Calculated properties

Q: What does HSE06 hybrid DFT give for a neutral Ge-on-Zn antisite (4-fold site) in Zn4SnGeO8 (C2/m) (28-atom cell, from the pure elements)?
A: The defect formation enthalpy ΔHf is 2.75 eV.